Computed values

With RPBE on r²SCAN+rVV10 geometries, we obtain for a polar orthorhombic Hf0.5Zr0.5O2(111) thin film (space group Pca2_1) with iridium (111) top and bottom electrodes shorted together (6 cation planes thick, ordered alloy, fcc Ir strained to fit the film, abrupt single-domain model, polarization counted from cubic fluorite, with 1/2 O removed for each outermost cation at its top interface, at the top electrode) (remark: the same calculation in r2SCAN+rVV10 missed its lab check; includes any change in the interface's bonding) a change in electron Schottky barrier height on polarization reversal (P away from minus toward the electrode) of 0.00 eV.

With spin-polarized r²SCAN+rVV10 on geometries relaxed without spin, we obtain for a shorted capacitor of polar (Pca21) Hf0.5Zr0.5O2 (001) between W(110) electrodes (8 cation planes thick, ordered alloy, bcc W strained to fit the film, abrupt single-domain model, polarization counted from cubic fluorite, with Ru in place of the metal of the electrode's first plane at its top interface, at the bottom electrode) (remark: the same calculation in r2SCAN+rVV10 missed its lab check; an electrode reconstructed; includes any change in the interface's bonding) a change in electron Schottky barrier height on polarization reversal (P away from minus toward the electrode) of -0.42 eV.

Calculations on a shorted capacitor of polar (Pca21) ZrO2 (001) on Ti-ended TiN(111) and under Mo(110) (8 cation planes thick, rock-salt TiN and bcc Mo strained to fit the film, abrupt single-domain model, polarization counted from cubic fluorite, at the bottom electrode) with PBEsol with a finer k-mesh on r²SCAN+rVV10 geometries (remark: the same calculation in r2SCAN+rVV10 missed its lab check; a band edge is near the Fermi level in r2SCAN+rVV10, so carriers may spill into the film; electrons in the film probably pin an interface's barrier; includes any change in the interface's bonding) yield a change in electron Schottky barrier height on polarization reversal (P away from minus toward the electrode) of 0.53 eV.

Calculations on a shorted FeCAP made of (001)-oriented Pca21 Hf0.5Zr0.5O2 and (111)-oriented, titanium-terminated TiN electrodes (8 cation planes thick, ordered alloy, rock-salt TiN strained to fit the film, single domain, polarization counted from cubic fluorite, with Si in place of all the outermost cations at its top interface, at the top electrode) with spin-polarized r²SCAN+rVV10 on geometries relaxed without spin (remark: the same calculation in r2SCAN+rVV10 missed its lab check; an interface reacted; includes any change in the interface's bonding) yield a change in electron Schottky barrier height on polarization reversal (P away from minus toward the electrode) of 1.13 eV.

Calculations on a short-circuited Cu(111)/Hf0.5Zr0.5O2(001)/Cu(111) capacitor with a polar Pca2_1 film (t_FE = 8 cation layers, ordered alloy, Cu (FCC) strained to match the FE, single domain, abrupt metal/FE interfaces, P = 0 for cubic fluorite) with PBEsol with a finer k-mesh on r²SCAN+rVV10 geometries (remark: the same calculation in r2SCAN+rVV10 missed its lab check; includes any change in the interface's bonding) yield a change in electron Schottky barrier height on polarization reversal (P away from minus toward the electrode) of -0.82 eV.

With PBEsol with a finer k-mesh on r²SCAN+rVV10 geometries, we obtain for a shorted capacitor of wurtzite Ga0.67Sc0.33N (0001) between Cu(111) electrodes (8 cation planes thick, ordered alloy with zigzag chains of the rarer cation, fcc Cu strained to fit the film, abrupt single-domain model) (remark: the same calculation in r2SCAN+rVV10 missed its lab check; includes any change in the interface's bonding) a change in electron Schottky barrier height on polarization reversal (P away from minus toward the electrode) of -0.02 eV.

With RPBE on r²SCAN+rVV10 geometries, we obtain for a shorted capacitor of tetragonal (P4mm) BaTiO3 (001) between Pt(001) electrodes (17 cation planes thick, ending in BaO, fcc Pt strained to fit the film, abrupt single-domain model, with Pb in place of all the outermost cations at its top interface, at the bottom electrode) (remark: the same calculation in r2SCAN+rVV10 missed its lab check; includes any change in the interface's bonding) a change in electron Schottky barrier height on polarization reversal (P away from minus toward the electrode) of -0.43 eV.

With PBEsol on r²SCAN+rVV10 geometries, we obtain for a shorted capacitor of polar (Pca21) Hf0.5Zr0.5O2 (001) between Si-ended CoSi2(001) electrodes (8 cation planes thick, ordered alloy, fluorite-type CoSi2 strained to fit the film, abrupt single-domain model, polarization counted from cubic fluorite) (remark: the same calculation in r2SCAN+rVV10 missed its lab check; the electrode is strained by up to 5.1%; includes any change in the interface's bonding) a change in electron Schottky barrier height on polarization reversal (P away from minus toward the electrode) of 0.02 eV.

Calculations on a short-circuited Mo(110)/Hf0.5Zr0.5O2(001)/Mo(110) capacitor with a polar Pca2_1 film (8 cation planes thick, ordered alloy, bcc Mo strained to fit the film, abrupt single-domain model, polarization counted from cubic fluorite, with Pt in place of the metal of the electrode's first plane at its top interface, at the top electrode) with TASK on r²SCAN+rVV10 geometries (remark: the same calculation in r2SCAN+rVV10 missed its lab check; an electrode reconstructed; includes any change in the interface's bonding) yield a change in electron Schottky barrier height on polarization reversal (P away from minus toward the electrode) of -1.08 eV.

With PBEsol with a finer k-mesh on r²SCAN+rVV10 geometries, we obtain for a shorted capacitor of polar (Pca21) Hf0.5Zr0.5O2 (001) between V(110) electrodes (8 cation planes thick, ordered alloy, bcc V strained to fit the film, abrupt single-domain model, polarization counted from cubic fluorite) (remark: the same calculation in r2SCAN+rVV10 missed its lab check; includes any change in the interface's bonding) a change in electron Schottky barrier height on polarization reversal (P away from minus toward the electrode) of 0.37 eV.

With LDA on r²SCAN+rVV10 geometries, we obtain for an MFM capacitor of o-phase (Pca21) Hf0.5Zr0.5O2 (001) with its HfN(001) top and bottom electrodes shorted (8 cation monolayers, chemically ordered, rocksalt HfN epitaxially strained to the ferroelectric, atomically sharp interfaces, monodomain, P referenced to the Fm-3m fluorite phase) (remark: the same calculation in r2SCAN+rVV10 missed its lab check; includes any change in the interface's bonding) a change in electron Schottky barrier height on polarization reversal (P away from minus toward the electrode) of 0.94 eV.

Calculations on a polar orthorhombic Hf0.5Zr0.5O2(111) thin film (space group Pca2_1) with platinum (111) top and bottom electrodes shorted together (6 cation planes thick, ordered alloy, fcc Pt strained to fit the film, abrupt single-domain model, polarization counted from cubic fluorite, with La in place of all the outermost cations and 1/2 O removed for each outermost cation at its top interface, at the top electrode) with PBEsol with a finer k-mesh on r²SCAN+rVV10 geometries (remark: the same calculation in r2SCAN+rVV10 missed its lab check; an electrode reconstructed; includes any change in the interface's bonding) yield a change in electron Schottky barrier height on polarization reversal (P away from minus toward the electrode) of 0.34 eV.